Calculated properties

[HSE06@PBE] P2TaNbO8 (Pm): calculated band gap = 3.1 eV
[HSE06@PBE] Hf3Zr2S10 (P-3m1), +4.5% shear strain between [1-100] and [11-20]: calculated band gap = 1.6 eV
[PBE+D3(BJ)] SnCdO2 (P4mm), on the lattice of SnZnO2: calculated band gap = 0.4 eV
[r²SCAN+D3(BJ)] cubic LaAlO3 (Pm-3m, no. 221), under 6 GPa pressure: calculated band gap = 4.1 eV; vs experiment: LaAlO3 (amorphous) at ambient pressure: band gap 5.6 eV